| formula | case | theory | remark | final-state contribution to the O 1s core-level shift relative to the substrate peak [eV] |
|---|---|---|---|---|
| hydroxylated wurtzite ZnO(0001) with a bridging OH density of 5.6 × 10¹⁴ cm⁻² | surface O atom (bonded to H and 2 Zn; accepting an H bond from O; 0.3 Å above the adsorbate-free surface's top heavy atom) beside reacted HBr (split into Br (on Zn) and H (on O)), θ = 0.92 nm⁻² | r2SCAN ΔSCF on r2SCAN+rVV10 geometries | its lab check passed, but had no case like this; the slab has an unscreened polarization field; other products may be lower | 1.14 |